r2SCAN+rVV10 gives a single Cu adatom on Cu(100) with Ir in a quarter of its top layer (remark: the adatom is partly embedded, or the surface buckles under it; the added element's arrangement is assumed) a nearest-neighbour distance to Cu at the preferred adsorption site of 2.40 Å, a perpendicular height over the clean surface's highest atom, in the most favorable site of 1.50 Å, an atoms-in-molecules (AIM) charge at the lowest-energy site of 0.08 e and an abs(m$_{s}$) of the adatom from Hirshfeld partitioning, lowest-energy adsorption site of 0.00 Bohr magnetons.